Computed values

PBEsol ΔSCF on r2SCAN+rVV10 geometries predicts that a surface Mo atom (bonded to 10 Mo, and to 2 Cl and W of the adsorbate; 0.3 Å above the adsorbate-free surface's top heavy atom; one of 2 alike) beside reacted WCl5 (split into ClW (on Mo) and 4 × Cl (on Mo)) on bare Mo(110) (coverage 0.89 per nm²) (remark: its lab check passed, but had no case like this; other products may be lower) has a core-level Mo 3d5/2 binding energy (from the Fermi level, calibrated to one measured line) of 227.89 eV and a core-level Mo 3d5/2 binding-energy shift (relative to the substrate's own line) of -0.01 eV.
TASK on r2SCAN geometries predicts that ZnO (P63mc) with Ti on 6.25% of the Zn sites (2.6×10²¹ cm⁻³) (periodic array of neutral dopants, at the undoped r2SCAN lattice, no spin-orbit coupling) (remark: not checked against measurements; dopant states pin the Fermi level, so the carrier count is an estimate) has a shift on doping of the lowest level into which the valence band edge splits (majority spin) of -0.622 eV, a spectral weight of the lowest level into which the valence band edge splits (majority spin) of 8 %, a shift on doping of the second-lowest level into which the valence band edge splits (majority spin) of -0.025 eV and a spectral weight of the second-lowest level into which the valence band edge splits (majority spin) of 75 %.
PBE0-D3(BJ)//ωB97X-D3(BJ) predicts that the gas-phase ion-pair formation e⁻ + GeH2(NMe2) → GeH2⁻ + NMe2⁺ + e⁻ (remark: not checked against measurements; a ground state's spin is unsure; the ion is taken intact, though it has a lower isomer) has a thermochemical threshold energy at 0 K of 9.65 eV.
ωB97M-V//r2SCAN+rVV10 predicts that the reaction O-AlMe(OiPr)* → O-AlHMe* + Me2C=O (β-hydride elimination; following O-H* + AlMe2(OiPr) → O-AlMe(OiPr)* + CH4; the grafted Al is bonded to one O and one OH of the surface) on hydroxylated α-Al2O3(0001), with 15.3 bridging OH per nm² (1.37 nm² cell) (remark: not checked against measurements) has a reaction energy (to the separated products) of 2.53 eV, a reaction energy (to the adsorbed products, before desorption) of 1.85 eV and a desorption energy of the gaseous product of 0.68 eV.
a collision-limit estimate on r2SCAN-D4//PBE0-D3(BJ) predicts that the gas-phase reaction GaCl(OH)2 → GaCl(OH) + OH (remark: not checked against measurements) has a log10 of an upper bound on the high-pressure rate constant in s⁻¹ (200 °C) of -26.1, a log10 of an upper bound on the high-pressure rate constant in s⁻¹ (300 °C) of -18.4 and a log10 of an upper bound on the high-pressure rate constant in s⁻¹ (400 °C) of -12.9.
HSE06 on r2SCAN geometries predicts that an O atom (neighbours Zn at 1.94 Å (which has 4 O), Zn at 1.95 Å (4 O), Zn at 2.02 Å (4 O), In at 2.30 Å (4 O); 3.5 Å from the defect) at an O vacancy (charge +1; the missing O was bonded to 1 In and 3 Zn; nearest metals In at 2.2 Å, Zn at 2.4 Å, Zn at 2.5 Å, Zn at 2.6 Å and Zn at 3.3 Å) in indium zinc oxide (amorphous, 1 In per 2 Zn) (remark: not checked against measurements; a learned potential made the glass; the structure isn't a minimum in HSE06; it may ionize in a larger cell; this form is never the stable one in HSE06) has an isotropic ¹⁷O hyperfine coupling of -65.9 MHz, a principal ¹⁷O hyperfine value (smallest in size) of -53.6 MHz, a principal ¹⁷O hyperfine value (middle in size) of -53.8 MHz and a principal ¹⁷O hyperfine value (largest in size) of -90.4 MHz.
HSE06 predicts that Sb on B's site beside a vacancy of N in free-standing monolayer h-BN (remark: the conduction band edge is a weakly bound state; such values missed their lab check) has a transition level below conduction band (+1/0) of 4.06 eV and a transition level below conduction band (0/-1) of 1.99 eV.
PBE0-D3(BJ)//ωB97X-D3(BJ) predicts that the gas-phase dissociative electron attachment e⁻ + AsMe2(NCO) → AsMe2⁻ + NCO (remark: not checked against measurements) has a thermochemical threshold energy at 0 K of 2.91 eV.
DD-PBE0 on HSE06 geometries gives Cr_Si in 4H-SiC (4H polytype, charge +1, spin 1/2, on the hexagonal site of Si, about C1 symmetry, nucleus: C with 1 Cr at 1.89 Å and 3 Si at 1.91 Å, 1.89 Å from the atom with the most spin) an isotropic ¹³C hyperfine coupling a of -22.9 MHz, an axial ¹³C hyperfine coupling b (A∥ = a + 2b) of 3.02 MHz and a net spin on the atom (in its Voronoi cell) of -0.038 electrons.
transition-state theory on rev-vdW-DF2//r2SCAN+rVV10 gives the reaction MoO2Cl2 → MoO2Cl* + Cl* at a full inhibitor layer of aniline (bound by aniline → C6H6N* + ½ H2; 2.0 per nm²) on clean Co(0001) (1.47 nm² slab cell, gas phase at 10 Pa) (remark: not checked against measurements; a higher saddle may lie on the way; from a constrained structure, not a true saddle; the inhibitors move aside, over an unknown barrier; the product can fall back, so it assumes a further step that takes 1 s; with estimated vibrations) a log10 of the net rate per site in s⁻¹, ignoring competing reactions (250 °C) of 4.2, a log10 of the net rate per site in s⁻¹, ignoring competing reactions (400 °C) of 3.9 and a log10 of the net rate per site in s⁻¹, ignoring competing reactions (550 °C) of 1.0.
RPA@PBEsol//r2SCAN+rVV10 gives hydroxylated wurtzite ZnO(0001) (5.6 bridging OH per nm²) with adsorbed NH3 (molecular adsorbate, areal density 0.92 nm⁻²) (remark: not checked against measurements; the slab has an unscreened polarization field; a bond of the surface opens) an adsorption energy (negative if bound) of -0.91 eV.
r2SCAN+rVV10 predicts that a wurtzite-phase AlN (0001) layer between two grounded Ti (0001) contacts (8 cation planes thick, hcp Ti strained to fit the film, single domain) (remark: not checked against measurements; the electrode is strained by up to 5.9%; an interface reacted) has an out-of-plane zero-field polarization of the structure in the film's middle (counted from the layered hexagonal structure) of 138.0 μC/cm², an electric displacement field in the film's middle of 140.6 μC/cm² and an out-of-plane strain in the film's middle (relative to the bulk at the same in-plane lattice) of 0.2 %.
r2SCAN gives a Zn atom (bonded to 5 O; 2.88 Å from the defect) at an O vacancy holding one H (charge -1; as H on metal; the missing O was bonded to 2 Ga and 1 Zn; nearest metals Ga at 1.3 Å, Ga at 2.0 Å, Zn at 2.1 Å, Ga at 3.1 Å and Ga at 3.3 Å) in amorphous Ga-Zn oxide (Ga:Zn = 2:1) (remark: such values missed their lab check; a learned potential made the glass; metals trap two of the electrons, and in HSE06 such forms are almost never as stable as charge +1) a quadrupole coupling C_Q of ⁶⁷Zn of -15.2 MHz and a field-gradient asymmetry η of 0.74.
r2SCAN+rVV10 predicts that SiMe3(NHSiMe3) adsorbed on bare Ge(100), with buckled dimers (p(2×2)) (molecular adsorbate, areal density 0.78 nm⁻²) (remark: this method missed its lab check) has an adsorption energy (negative if bound) of -0.84 eV.
LAK on r2SCAN geometries gives an O atom (bonded to 4 In at 2.11 to 2.22 Å) in amorphous In-Zn oxide (In:Zn = 2:1) (defect-free, quenched sample 2) (remark: such values missed their lab check; a learned potential made the glass) a quadrupole coupling C_Q of ¹⁷O of -2.18 MHz.
r2SCAN+rVV10//rev-vdW-DF2 predicts that the reaction Ru(EtCp)(dmpd)* → Ru(EtCp)* + dmpd* on Ru(10-11) (dmpd: 2,4-dimethylpentadienyl) (remark: the same calculation in rev-vdW-DF2 missed its lab check; the path may rise further; only an estimate, as no saddle converged) has an activation barrier from the adsorbed reactant of 0.44 eV and an energy of the transition state relative to the gas-phase reactant of -1.85 eV.
LAK ΔSCF on r2SCAN geometries gives a Ga atom (neighbours O at 1.87, 1.88, 2.09 and 2.10 Å; H at 1.62 Å; nearest metal Ga at 3.03 Å; 1.62 Å from the defect) at an O vacancy holding two H (charge 0; as two H on metals; the missing O was bonded to 3 Ga; nearest metals Ga at 1.8 Å, Ga at 1.8 Å, Ga at 2.5 Å, Ga at 3.1 Å and Ga at 3.5 Å) in am-Ga2O3 (remark: not checked against measurements; a learned potential made the glass) a core-level Ga 2p binding-energy shift (relative to its element's mean in the defect-free film) of 0.64 eV.
RPBE//r2SCAN+rVV10 predicts that the etch step (*Si)2SiF2 + H2O(g) → (*Si)SiF2(OH) + *SiH (H2O breaking the Si-Si back bond; once the site has reacted with 1 F2) on F-terminated Si(111) (one F per surface Si atom) (1.15 nm² supercell) (remark: r2SCAN+rVV10 missed its lab check on barriers; a higher saddle may lie on the way; an adsorbed atom starts beneath the surface; the saddle covers only a later part of the step) has an activation barrier (from the adsorbed state) of 0.94 eV, a transition-state energy (relative to the separated reactants) of 1.02 eV and an overall barrier (largest rise from any state to a later one) of 1.02 eV.
transition-state theory on r2SCAN+rVV10 gives the reaction Si-C + HF → Si-F + H-C of one molecule with one Si-C bond in H-free a-SiO_xC_y with 9 at.% C (cell composition Si42C10O64) (at one 1.98 Å bond picked for a low product, with the attacked Si bonded to 3 O and 1 C, and the leaving C to 4 Si at angles of 108°, 108° and 120° to the bond) (remark: not checked against measurements; the glass is a bond-switching model; no tunnelling or back reaction) a log10 of the prefactor in s⁻¹ (including the zero-point term, 25 °C) of 13.1, a log10 of the rate constant in s⁻¹ (once the molecule is beside the bond, 400 °C) of -2.5, a log10 of the rate per bond in s⁻¹ (in equilibrium with the gas at 1 bar, 400 °C) of -5.2, a log10 of the prefactor in s⁻¹ (including the zero-point term, 400 °C) of 12.5, a log10 of the rate constant in s⁻¹ (once the molecule is beside the bond, 900 °C) of 3.7 and a log10 of the rate per bond in s⁻¹ (in equilibrium with the gas at 1 bar, 900 °C) of -0.6.
r2SCAN gives an O atom (bonded to 1 In and 2 Ga; 3.75 Å from the defect) at an O vacancy (charge +2; the missing O was bonded to 1 In and 2 Ga; nearest metals Ga at 1.9 Å, Ga at 2.0 Å, In at 2.6 Å, In at 3.0 Å and Zn at 3.5 Å) in low-density amorphous InGaZnO4 (5.24 g/cm³) (remark: such values missed their lab check; a learned potential made the glass) a quadrupole coupling C_Q of ¹⁷O of 5.46 MHz and a field-gradient asymmetry η of 0.33.
PBE0-D3(BJ)//ωB97X-D3(BJ) predicts that the gas-phase dissociative electron attachment e⁻ + Ru(CO)3(CNMe) → Ru(CO)3⁻ + CNMe (CNMe: methyl isocyanide) (remark: not checked against measurements) has a thermochemical threshold energy at 0 K of 0.27 eV.
r2SCAN ΔSCF on r2SCAN+rVV10 geometries predicts that a C atom (in CO2; bonded to 2 O, and to O of the surface) of reacted CO2 (inserted into a surface Si-O bond) on amorphous SiO2 surface at a coverage of 4.1 OH per nm² (0.69 nm⁻² coverage) (remark: its lab check passed, but had no case like this; one small patch, and a learned potential made the glass; the surface is metastable, as it has a lower form; other products may be lower; less sure, as electrons probably drifted into a level that the hole pulls down) has a core-level C 1s binding energy (from the vacuum level of the adsorbate-free surface, calibrated to one measured line) of 296.73 eV.
HSE06 + one-dimensional multiphonon theory predicts that Nb_Ga in hexagonal GaN (total magnetization (μB): 0 for q = +2, 1 for q = +1) (remark: from an extrapolated curve; other routes probably dominate; such values missed their lab check badly, and real capture can be far faster) has a direct multiphonon capture cross-section at 300 K (electron capture at charge +2) of 3.6e-17 cm², a direct multiphonon capture cross-section at 150 K (electron capture at charge +2) of 6.9e-17 cm², a direct multiphonon capture cross-section at 450 K (electron capture at charge +2) of 2.4e-17 cm², a direct multiphonon capture coefficient at 300 K (electron capture at charge +2) of 9.3e-10 cm³/s and an activation energy of the capture cross-section near 300 K (electron capture at charge +2) of -0.02 eV.
r2SCAN-D4//PBE0-D3(BJ) predicts that the gas-phase reaction Al(iPr-amd)(CH3)2 → Al(CH3CH(CH2)NC(CH3)NCH(CH3)CH3)(CH3) + CH4 (iPr-amd: N,N'-diisopropylacetamidinate) (remark: the same calculation in ωB97M-V missed its lab check on main-group barriers) has an activation enthalpy at 298 K (one step) of 263.1 kJ/mol.